Calculated properties

- beta-ZrSi in Cmcm, dilute Ga solute: r2SCAN meta-GGA (remark: it replaces Si) enthalpy of solution at saturation -0.15 eV, ΔV on adding the solute 2.8 Å³ per solute atom